Computed values

crystal & symmetry & functional & remark & result \\
\hline
HfNi$_{6}$Al$_{6}$ & Immm, No. 71 & r2SCAN & - & formation energy -0.59 eV/atom \\
Cs$_{3}$Na$_{2}$HgF$_{9}$ & P$\bar{3}$m1, No. 164 & r2SCAN & - & site moments (Hg) 0.50 μB \\
La4C5 & Pbam & r2SCAN & - & interband ε2 (3 eV) 5.5; interband ε2 (5 eV) 5.6 \\
Cr$_{2}$MnCo & F$\bar{4}$3m, No. 216 & r2SCAN & - & nearest neighbours (Cr–Co) 2.53 Å; nearest neighbours (Cr–Cr) 2.53 Å; nearest neighbours (Cr–Mn) 2.53 Å \\
AuSnSe$_{4}$ & C2/m, No. 12 & r²SCAN+rVV10 & - & electrons per atom (filled shells, Au 5d) 9.3; band centre from the Fermi level (filled shells, Au 5d) -4.96 eV; electrons per atom (filled shells, Sn 5s) 1.3; band centre from the Fermi level (filled shells, Sn 5s) -8.16 eV; electrons per atom (filled shells, Sn 5p) 2.1; electrons per atom (filled shells, Se 4p) 4.4 \\
HfFeSi & P$\bar{6}$2m, No. 189 & r2SCAN & metallic, and in good metals electrons carry most of the heat & bulk over shear modulus 1.55; longitudinal sound speed 5.44 km/s; transverse sound speed 3.21 km/s; mean sound speed 3.55 km/s; Debye temperature 431 K; minimum lattice thermal conductivity 1.1 W/(m K) \\
Y$_{7}$Fe$_{2}$Te$_{2}$ & Imm2, No. 44 & r2SCAN & - & volume 27.3 Å³/atom \\
RbCuSbCl6 & P1 & r²SCAN+U+rVV10 & - & quadrupole coupling size (Cu) 70.1 MHz; highest NQR line (Cu) 35.1 MHz; field gradient Vzz (Sb) -14.7 ×10²¹ V/m²; field gradient's asymmetry (Sb) 0.59; quadrupole coupling size (Sb) 193 MHz; highest NQR line (Sb) 54.8 MHz \\
Y$_{6}$Rh$_{2}$C & P2$_{1}$/c, No. 14 & r2SCAN & - & resistivity times mean free path along worst axis 47.5 ×10⁻¹⁶ Ω m² \\
ScSbSe3 & P21/m & r²SCAN+rVV10 & - & field gradient Vzz (Sc) 0.93 ×10²¹ V/m²; field gradient's asymmetry (Sc) 0.17; quadrupole coupling size (Sc) 4.93 MHz; highest NQR line (Sc) 1.05 MHz; field gradient Vzz (Sb) -8.56 ×10²¹ V/m²; field gradient's asymmetry (Sb) 0.04 \\
La$_{11}$Co$_{4}$Ge$_{6}$ & C2/m, No. 12 & r2SCAN & - & formation energy -0.64 eV/atom \\
Sc$_{6}$Ge$_{2}$TeS$_{3}$ & C2/m, No. 12 & r2SCAN & - & colour CIELAB (L*) 70; colour CIELAB (a*) -1; colour CIELAB (b*) 4; colour CIELAB (C*) 4 \\
FrTiTe$_{2}$ & C2/c, No. 15 & r²SCAN+rVV10 & - & electrons per atom (filled shells, Ti 3d) 2.8; band centre from the valence band top (filled shells, Ti 3d) -1.51 eV; electrons per atom (filled shells, Te 5s) 1.8; band centre from the valence band top (filled shells, Te 5s) -10.70 eV; electrons per atom (filled shells, Te 5p) 4.7; band centre from the valence band top (filled shells, Te 5p) -2.14 eV \\
Ca$_{8}$Sb$_{5}$P & I$\bar{4}$, No. 82 & r²SCAN+rVV10 & - & plasma frequency 1.91 eV; rms Fermi velocity 2.45 ×10⁵ m/s; resistivity times mean free path 37.5 ×10⁻¹⁶ Ω m²; lowest plasma frequency 1.82 eV; highest plasma frequency 1.96 eV; resistivity times mean free path along best axis 34.9 ×10⁻¹⁶ Ω m² \\
Pr2MoO6 & I41/acd & r2SCAN & - & mean electron effective mass 4.10 m_e \\
La4PtAg2In & R-3m & r2SCAN & - & bulk modulus 62 GPa \\
Nd$_{2}$Zn$_{6}$Ge$_{3}$ & P$\bar{6}$2m, No. 189 & r2SCAN & - & electrons per atom (filled shells, Ge 4p) 3.7; band centre from the Fermi level (filled shells, Ge 4p) -3.38 eV \\
MoTeS & R3m, No. 160 & r²SCAN+rVV10 & - & field gradient Vzz (S) -4.85 ×10²¹ V/m²; field gradient's asymmetry (S) 0.00; quadrupole coupling size (S) 8.14 MHz; highest NQR line (S) 4.07 MHz \\
NaLi3Th2Se6 & C2/m & HSE06 & - & calculated least direct gap 2.35 eV; calculated band gap with spin-orbit coupling 2.17 eV; calculated least direct gap with spin-orbit coupling 2.34 eV \\
Nb2O5 & P1 & r2SCAN & - & hole mass (along a) 3.4 m_e \\
Sc$_{3}$Co$_{2}$Al & P4/mmm, No. 123 & r2SCAN & - & reflectance (450 nm) 52 %; reflectance (550 nm) 48 %; reflectance (633 nm) 45 %; reflectance (650 nm) 45 % \\
La2Zn7In & P-4m2 & r2SCAN & - & formation energy -0.40 eV/atom \\
Hf3Mn & Immm & r2SCAN & - & shear modulus 75.2 GPa; Young's modulus 189 GPa; Poisson ratio 0.26; density 12.9 g/cm³; hydrostatic bulk modulus 131 GPa; universal anisotropy index 0.14 \\
Ca$_{2}$ZnAl$_{7}$ & P4mm, No. 99 & r2SCAN & - & calculated band gap 0.00 eV \\